Calculated properties

filled skutterudite CeOs4P12 was studied in BEEF-vdW, where its B_0 equals 170 GPa. In experiments on CeOs4P12 (Im-3), the bulk modulus is 150 GPa (filled skutterudite, LaFe4P12 type, x-ray diffraction).